WVNbTi [F4̄3m] was studied in PBEsol, where its lowest zone-center optical phonon frequency (negative if imaginary) equals 166.6 1/cm. Within SevenNet-0 (machine-learned potential), Nb2NiSi2 [Immm] is found to have a lowest zone-center optical phonon frequency (negative if imaginary) of 76.29 1/cm. Sr2PtPd3 [R-3m] (+1.6% biaxial strain in the (10-10) plane, other dimensions held) was studied in PBEsol, where its lowest zone-center optical phonon frequency (negative if imaginary) equals 80.47 1/cm. AlYN₂ [P3m1] (-1.5% (101̄0) biaxial strain) was studied in PBEsol, where its lowest zone-center optical phonon frequency (negative if imaginary) equals 171.6 1/cm, its average lattice thermal conductivity at room temperature equals 22.09 W/(m K), its 300 K lattice thermal conductivity (LTC) transverse to the c axis equals 23.73 W/(m K), its lattice thermal conductivity κ_L along c at room temperature equals 18.80 W/(m K) and its mean phonon thermal conductivity κ_ph at room temperature, excluding phonon-isotope scattering equals 22.10 W/(m K).